compound, space group, case, method, remark, result
Sr3Rh4, Immm, -, PBEsol, -, modulus of rigidity (G) 22 GPa; Young's modulus E 58 GPa
trigonal Ra₃(AsO₄)₂, "P3̄m1, no. 164", -, r²SCAN, -, cell volume per atom 18.1 Å³ per atom
monoclinic Nd₄SmTbTa₂N₈, "C2/m, no. 12", (241) surface plane, r²SCAN, "on (241), N next to Nd, H to N", r2SCAN energy of NH₃ fragments coadsorbed on neighboring sites -1.36 eV
tetragonal MgPd₄, "I4/m, no. 87", (121) surface plane, r²SCAN, -, surface energy σ 1.42 J m⁻²